Calculated properties

Crystal; Symmetry; Case; Functional; Remark; Result; expt.
Ir₇Ga; Fm-3m; -; OFR2; -; theoretical band gap 0.0 eV; -
SrB₂PtO₆; R-3; external pressure of 2 GPa; DFT (PBEsol); -; total (electronic + ionic) dielectric constant 9; -
ScBiSe; I4/mmm; -; PET-OMat-S (machine-learned potential); -; wavenumber of the lowest-lying optical phonon at the Brillouin zone centre (negative if imaginary) -30.43 1/cm; -
Sr₂ZrTiO₆; C2/m; -0.8% (001) biaxial strain; r²SCAN+D3(BJ)-ATM; -; "wavenumber of the lowest-lying optical phonon at the Brillouin zone centre (negative if imaginary) 68.41 1/cm; mean electronic dielectric constant ε∞ 4.835; long-wavelength index of refraction (isotropic average) 2.199"; -
In₅PAs₂Sb₂; R3m; -; hybrid DFT (HSE06); -; theoretical band gap 0.0 eV; -
K2ZnF4; I4/mmm; -; B3PW91; -; theoretical lowest direct band-gap energy E_dir 8.342 eV; -
ordered Sr₀.₅Ca₀.₅O₂; C2/m; -; hybrid DFT (HSE06); -; theoretical band gap 4.3 eV; -
Al₄BP₅; R3m; -; DFT-LDA; -; cell volume per atom 18 A^3/atom; -
Co3Al2Ge; Cmmm; -; DFT (PBEsol); -; wavenumber of the lowest-lying optical phonon at the Brillouin zone centre (negative if imaginary) 136.4 1/cm; -
TiRu₄; I4/m; -; mBEEF; doubtful: it includes the strain energy of another functional's geometry; ΔEf -0.1 eV/atom; -
Sc2PbSb; R-3m; -; hybrid DFT (HSE06); -; wavenumber of the lowest-lying optical phonon at the Brillouin zone centre (negative if imaginary) 87.60 1/cm; -
TiAgCu₄; F-43m; -; vdW-DF; without LO-TO splitting; highest Γ-point phonon frequency 350 1/cm; -
Zr₆In₂N; Fm-3m; -; HISS; -; cell volume per atom 20 A^3/atom; -
1T-nickel ditelluride; -; -; DFT (r2SCAN); doubtful; "ħω_p (directional average) 4.654 eV; Drude ħω_p (ab-plane component) 4.740 eV"; -
GaGeP; P3m1; -; Hartree-Fock+SOC; -; cell volume per atom 22 A^3/atom; -
Mg₂InN; R-3m; -; RPA@r²SCAN; -; ΔEf -0.5 eV/atom; -
MgZn₄SSe₄; I-4m2; [001] axis strained uniaxially by -1%; SevenNet-l3i5 (machine-learned potential); -; "energy relative to the unstrained structure 0.283 meV per atom; uniaxial stress (tension positive) -0.381 GPa"; -
ordered Sn₀.₂₅Si₀.₂₅Ge₀.₅; P3m1; -; hybrid DFT (HSE06); -; mean density of states in a window of roughly ±0.2 eV centred on EF 0.014 states/eV per atom; -
CsRbZn₂Bi₂; P-3m1; -; DFT (PBEsol); -; ΔEf -0.3 eV/atom; -
BaAg₂Ga; R-3m; -; DFT (r2SCAN); -; cell volume per atom 27 A^3/atom; -
stannite Cu₂HgSnTe₄; -; -; hybrid DFT (HSE06); -; cell volume per atom 30 A^3/atom; -
ringwoodite (dimagnesium silicate); -; +1% (110) biaxial strain; DFT (r2SCAN); -; "wavenumber of the lowest-lying optical phonon at the Brillouin zone centre (negative if imaginary) 201.0 1/cm; mean electronic dielectric constant ε∞ 2.908; long-wavelength index of refraction (isotropic average) 1.705"; unstrained Mg2SiO4 (forsterite): refractive index 1.67 (at 589 nm, single value for birefringent crystal)
Sc₂GeMoO₈; I-4; -; PET-MAD-S 1.6 (machine-learned potential); -; "polycrystalline shear modulus in the Voigt-Reuss-Hill approximation 43.34 GPa; E_VRH 119.9 GPa; elastic constant C11 316.1 GPa; elastic constant C12 146.1 GPa; elastic constant C13 94.09 GPa; elastic constant C33 254.8 GPa"; -
In₄S₂Te₃Se; P1; +1% (010) biaxial strain; hybrid DFT (HSE06); without LO-TO splitting; highest Γ-point phonon frequency 343 1/cm; -
RuPtAgAl; F-43m; -; SCAN; -; "mean density of states in a window of roughly ±0.2 eV centred on EF 0.890 states/eV per atom; average electron speed at the Fermi level 3.737 10⁵ m/s"; -
Ta5Mo3; Im-3m; -; PBEsol+DMFT; -; "largest paramagnetic-state d-shell local moment at long times 0.092 μB; largest instantaneous d-shell magnetic moment 1.738 μB; quasiparticle mass enhancement factor m*/mb 1.047"; -
TiRh₂Cu; P4/mmm; -; r²SCAN+SOC; -; ΔEf -0.6 eV/atom; -
Mg₂ZnHg₃Se₃Te₃; Cm; -; DFT (PBEsol); -; ΔEf -0.5 eV/atom; -
stannite Cu2CdSnSe4; I-42m; -; PBEsol+D3; doubtful: it includes the strain energy of another functional's geometry; ΔEf -0.3 eV/atom; -
K₂HfBrI₅; I4mm; -; DFT (r2SCAN); -; "mass density 4.292 g/cc; mean nearest-neighbor separation 3.049 Å; cell parameter a 8.244 Å; lattice constant c 11.06 Å; mean bond length between the K site and its 12 nearest neighbours 4.053 Å"; -
K₂AlGaS₄; C2; -; PET-OMAD-S (machine-learned potential); -; bulk modulus K 17 GPa; -
N₂H₈AtCl; F-43m; external pressure of 6 GPa; BEEF-vdW; -; theoretical band gap 4.3 eV; -